Calculated properties

GaN (wurtzite), Ca content 16.7% and Si content 16.7% of cation sites ((0001) film at 0% biaxial strain, one quasi-random Ga32Ca8Si8N48 cell) was studied in LDA (remark: not checked against measurements), where its electromechanical coupling kt² equals 2.5 %.
Within transition-state theory on HSE06-D3(BJ)//r2SCAN+rVV10, the reaction O-Fe(iPr-amd)* + H2 → O-FeH* + HiPr-amd (co-reactant's ligand exchange; following O-H* + Fe(iPr-amd)2 → O-Fe(iPr-amd)* + HiPr-amd; the grafted Fe is bonded to one O and one OH of the surface; iPr-amd = N,N'-diisopropylacetamidinato) on α-cristobalite SiO2(101) with 4.9 single silanols per nm² (1.63 nm² cell) (remark: r2SCAN+rVV10 missed its lab check on barriers; a lower path may exist; the products lie above the transition state) is found to have a log10 of the rate of crossing the barrier in s⁻¹ (from the gas at 1 Torr, per free site, 100 °C) of -5.1, a log10 of the rate of crossing the barrier in s⁻¹ (from the gas at 1 Torr, per free site, 200 °C) of -3.2, a log10 of the rate of crossing the barrier in s⁻¹ (from the gas at 1 Torr, per free site, 300 °C) of -2.0 and a log10 of the rate of crossing the barrier in s⁻¹ (from the gas at 1 Torr, per free site, 400 °C) of -1.1.
A surface Ti atom (bonded to 5 O, and to N of the adsorbate; 1.4 Å below the adsorbate-free surface's top heavy atom) beside intact adsorbed HfCp(NMe2)3 on hydroxylated anatase TiO₂(001) slab with 4.7 terminally bound OH per nm² of surface (coverage 0.78 per nm²) was studied in r2SCAN ΔSCF on r2SCAN+rVV10 geometries (remark: its lab check passed, but had no case like this; the real surface's full reconstruction is left out; at best metastable, as a reacted form is lower; less sure, as electrons probably drifted into a level that the hole pulls down; less sure for a transition metal in a compound), where its core-level Ti 2p3/2 binding-energy shift (relative to the substrate's own line) equals -0.34 eV and its final-state (screening) part of the Ti 2p3/2 shift (relative to the substrate's own line) equals -0.12 eV.
Within r²SCAN, a suspended 1.28 nm diameter [001]-oriented nanowire of orthorhombic titanium disilicide (Fddd) (with a the shortest axis and c the longest, 78 atoms per repeat, as Ti26Si52, 300 K, current along the wire) (remark: not checked against measurements; partly reconstructed from the ideal cut; magnetic here, unlike the bulk, perhaps spuriously; functionals differ widely on its moments) is found to have a ballistic conductance of 1.21 G₀, a ballistic conductance per cross-sectional area of 0.0733 ×10¹⁵ S/m², a ratio to the bulk's ballistic conductance per area of 0.137, a ratio to the bulk's conductivity (at the same constant relaxation time) of 0.0219 and a share of the ballistic conductance in the majority spin channel of 46 %.
The band of the antisymmetric C-H stretch of CH3 bonded to Pt (4 modes per cell) at the reacting site after the step Pt(MeCp)Me3 → Pt(MeCp)Me2* + Me* on Ru(0001), with a quarter layer of O in hcp hollows (2×2) (1.0 nm² cell) was studied in rev-vdW-DF2 (remark: such values missed their lab check in r2SCAN+rVV10; the product may have lower forms), where its harmonic wavenumber (intensity-weighted mean) equals 3017 cm-1.
Within r²SCAN, Re replacing Hf (Re_Hf) in baddeleyite-type hafnium dioxide is found to have a Bader charge of the Re atom (defect charge -5) of 0.34 e.
Mn replacing Al (Mn_Al) in cubic nickel monoaluminide (Pm3̄m) (CsCl type structure, 108-site supercell) was studied in r²SCAN (remark: the lone C has another site of nearly the same energy), where its Bader charge of Mn equals 0.59 e, its shortest Mn-Ni distance equals 2.51 Å, its displacement of Mn off the lattice site equals 0.00 Å, its coordination number of Mn equals 14, its relaxation volume equals 1.1 Å³ and its isotropic value of the elastic dipole tensor equals 1.2 eV.
the decomposition of adsorbed RhH(CO)₄ to adsorbed RhH(CO)₃ and CO over the rhodium (111) surface with 7.9 preadsorbed CO per square nanometer (1.01 nm² cell) was studied in harmonic transition-state theory on RPBE//rev-vdW-DF2 (remark: a bond is so stretched that an adsorbate may be little more than its pieces; a ligand is bound by another atom than usual; a pose with a barely broken bond is lower; an adsorbed state may be short-lived; the saddle has no imaginary mode on a rigid slab; may be too fast, as any rise to the separated fragments isn't counted), where its log10 of the forward rate constant in s⁻¹ (200 °C) equals 13.0, its log10 of the forward rate constant in s⁻¹ (300 °C) equals 13.1 and its log10 of the forward rate constant in s⁻¹ (400 °C) equals 13.1.
Within transition-state theory on PBEsol, the Cr monomer at an A step (square microfacet) on Pt(111) (remark: the same calculation in r2SCAN+rVV10 missed its lab check on barriers; the prefactor is assumed, and may be tenfold off) is found to have a rate per path of descending the step by exchange (25 °C) of 6.9e+08 s⁻¹, a rate per path of descending the step by exchange (100 °C) of 3.6e+09 s⁻¹, a rate per path of descending the step by exchange (250 °C) of 2.4e+10 s⁻¹ and a rate per path of descending the step by exchange (400 °C) of 6.8e+10 s⁻¹.
vacant O site in amorphous InGaZnO₄ (3 K/ps quench) (168-atom sample no. 1) was studied in DD-PBE0 + transition-state theory with r2SCAN prefactors (remark: a learned potential made the glass; not checked against measurements), where its log10 of the defect's diffusivity in cm²/s (charge +2, at 100 °C) equals -21.7.
Al migration by the vacancy mechanism in HfC (Fm-3m) (on C's site, paired with a vacancy of C) was studied in RPBE on r2SCAN geometries (remark: not checked against measurements), where its solute-vacancy binding energy (positive if they attract) equals 0.09 eV.
An O atom (bonded to 2 In and 2 Ga at 1.87 to 2.33 Å) in amorphous In-Ga-O with In:Ga = 1:1 (defect-free, quenched sample 7) was studied in LAK on r2SCAN geometries (remark: such values missed their lab check; a learned potential made the glass), where its quadrupole coupling C_Q of ¹⁷O equals 3.49 MHz.